| Crystal | Symmetry | Functional | Result |
|---|---|---|---|
| monoclinic AgGaTeS | No. 9 | r²SCAN+rVV10 | percent change of axes for 1 percent of volume (a) 0.33; percent change of axes for 1 percent of volume (b) 0.26; percent change of axes for 1 percent of volume (c) 0.34 |
| tetragonal Mg4TeSe2S | No. 115 | r²SCAN+rVV10 | percent change of axes for 1 percent of volume (a) 0.28; percent change of axes for 1 percent of volume (c) 0.44 |
| trigonal SrIr2O6 (strontium iridium oxide) | No. 162 | r²SCAN | percent change of axes for 1 percent of volume (a) 0.13; percent change of axes for 1 percent of volume (c) 0.74 |
| monoclinic AgCu2F6 (silver copper fluoride) | No. 12 | r²SCAN | percent change of axes for 1 percent of volume (a) 0.00; percent change of axes for 1 percent of volume (b) 0.17; percent change of axes for 1 percent of volume (c) 0.82 |